Calculated properties

Compound, System, Method, Remark, Result
O3 adsorbed on amorphous HfO2 with 6.7 F per nm², "coverage 0.84 per nm², intact", r2SCAN+rVV10, "not checked against measurements; the gap nearly closes, so it's sensitive to the cell and method; one small patch, and a learned potential made the glass; the surface is metastable, as it has a lower form", adsorption energy (negative if bound) -1.02 eV
W(NtBu)2(NMe2)2 adsorbed on α-cristobalite SiO2(101) with 4.9 Si-CH3 per nm², "molecular adsorption, coverage 0.61 nm⁻²", rev-vdW-DF2//r2SCAN+rVV10, not checked against measurements, adsorption energy (negative if bound) -0.55 eV
NO on Co/Si-terminated CoSi(100), -, RPBE//rev-vdW-DF2, the same calculation in rev-vdW-DF2 missed its lab check, "adsorption energy E_ads (negative = bound) -2.09 eV; energy of formation from NH3(g), H2O(g) and H2(g) 2.01 eV"
adsorbed NHNH species on the N-terminated (10-11) facet of ε-phase TaN, -, rev-vdW-DF2, this method missed its lab check, adsorption energy E_ads (negative = bound) -4.55 eV; formation energy referenced to gas-phase NH3 and H2 -1.30 eV
dicobalt hexacarbonyl tert-butylacetylene adsorbed on bare α-Al2O3(0001), "molecular adsorption, coverage 0.73 nm⁻²", rev-vdW-DF2//r2SCAN+rVV10, not checked against measurements; a bond of the surface opens, adsorption energy (negative if bound) -1.83 eV
"EtSH adsorbed on Si(111), with one CH3 on each top Si atom", "coverage 0.87 per nm², intact", r2SCAN+rVV10, not checked against measurements, adsorption energy (negative if bound) -0.26 eV
AlCl3 adsorbed on fluorinated bixbyite Y2O3(111) with 9.3 F per nm², "molecular adsorption, coverage 0.52 nm⁻²", rev-vdW-DF2//r2SCAN+rVV10, "not checked against measurements; one of several forms of this termination; counts from the monomer, though the vapour can be largely dimers", adsorption energy (negative if bound) -2.83 eV
"amorphous InGaZnO4 bearing 6.9 OH per nm², with adsorbed SiCl4", "molecular adsorption, coverage 0.86 nm⁻²", rev-vdW-DF2//r2SCAN+rVV10, "not checked against measurements; one small patch, and a learned potential made the glass; the surface is metastable, as it has a lower form; at best metastable, as a reacted form is lower in r2SCAN+rVV10", adsorption energy (negative if bound) -0.86 eV